DFT results

We ran rev-vdW-DF2 on one rhodium atom incorporated substitutionally on the tantalum sublattice 0.9 Å beneath the epsilon-TaN(10-11) surface terminated by nitrogen (remark: a host atom moved far off its site) and found that its height of Rh above the clean surface's top atoms is -1.26 Å, its displacement of Rh from the lattice site is 0.40 Å, its distance from Rh to the nearest N is 2.07 Å, its distance from Rh to the nearest Ta is 2.52 Å, its Bader charge of Rh is -0.27 e and its largest displacement of a host atom is 1.32 Å.

We ran rev-vdW-DF2 on Rh_Zr in ZrSi2(021) (Si-terminated, site depth 4.3 Å) (setting with b > a > c) and found that its height of Rh above the clean surface's top atoms is -4.56 Å, its displacement of Rh from the lattice site is 0.57 Å, its distance from Rh to the nearest Si is 2.45 Å, its Bader charge of Rh is -0.78 e and its largest displacement of a host atom is 0.23 Å.